Calculated properties

formula  symmetry  case  functional  ΔE_H* (HSE06+D4) [eV]
orthorhombic NiSn3  Cmce, no. 64  (100) surface plane  the study of adsorption in HSE06+D4 (starting from r2SCAN's structures)  0.24